With DFT-r2SCAN, we obtain for Zr2CoCu [#123] an average net Bader charge per Zr atom of 1.32 e, an average net Bader charge per Co atom of -1.36 e and an average net Bader charge per Cu atom of -1.28 e. Calculations on Ag5AuTe4 [C2/m] with r2SCAN+rVV10 yield an unscreened plasma energy of the conduction electrons of 2.42 eV, a minimum unscreened plasma energy over polarizations of 0.79 eV, a ħω of the lowest plasmon of 11.20 eV, a fraction of incident sunlight absorbed by an opaque specimen of 58 %, a daylight transmission at 10 nm thickness of 33 % and a spectral width of the indefinite-permittivity range of 0.00 eV. With r2SCAN+U shifted to the HSE06 gap, we obtain for Li2FeTeO6 [#1] an index of refraction at 63° to the a-axis for a wavelength of 589 nm of 2.27, a 589 nm refractive index for polarization 10° off the c-axis of 3.40 and an index of refraction at 29° to the a-axis for a wavelength of 589 nm of 3.79. With DFT-r2SCAN, we obtain for SrCo2Sb2 [#139] a total magnetic moment per atom of 0.4 Bohr magnetons per atom.